Simulation summary

Co2RhAl3 [Cmmm], on the lattice of Ru2RhAl3 by PET-OMat-S (machine-learned potential) => lowest optical phonon at the zone centre (negative if imaginary) 120.3 cm⁻¹